Simulation summary

- LiSr$_3$SbO$_6$ (R$\bar{3}$c): r2SCAN, of the electrons alone, at long wavelengths refractive index 1.848, birefringence 0.021
- Ca5Ti2As6 (Pbam): r²SCAN static dielectric constant 17.2
- Hf(SCN)2S (C2/m): r2SCAN+rVV10 static dielectric constant 19.9
- Cs2RbBiCl6 (R-3): r²SCAN electronic permittivity 2.75